First-principles data

Calculations on thermal ALD of Ru on Ru(10-11) from Ru(tmm)(CO)3, then N2H4 (doses: 10 Pa for 2 s then 100 Pa for 10 s, with 5 s purges, tmm: trimethylenemethane) with a mean-field microkinetic model on r2SCAN+rVV10//rev-vdW-DF2 (worse than guessing on published processes) (remark: this model missed its lab check; the model has no sink for the precursor's carbon, so any that stays limits growth; no sign that the precursor is stable) yield a highest temperature of the ALD window (scanned from 50 to 400 °C) of 400 °C.